Within hybrid DFT (HSE06), a Sb atom occupying a Se lattice site (Sb_Se) (8-fold site) in ZrSe2 [P4/nmm, no. 129] (1/16 substitution) (remark: doubtful: it includes the strain energy of another functional's geometry) is found to have a substitution energy E_sub of 2.34 eV. Within DFT (r2SCAN), a Ni atom occupying a Pt lattice site (Ni_Pt) in PtIr3 [C2/m, no. 12] (1/9 substitution) is found to have a substitution energy E_sub of -0.21 eV.